When a substitutional N impurity at the O site in baddeleyite (ZrO<sub>2</sub>) (charge +2, spin 1/2, on the O site with 3 Zr at a mean 2.09 Å, about C1 symmetry, nucleus: Zr with 7 O at 2.07 to 2.30 Å, 3.13 Å from the atom with the most spin) is calculated with r2SCAN on HSE06 geometries (remark: the isotropic part is numerically unsure by about 3 MHz; the isotropic part lacks core polarization; in a test radical the isotropic part was over 25% off the all-electron value), the ⁹¹Zr Fermi contact term A<sub>iso</sub> is -12.3 MHz.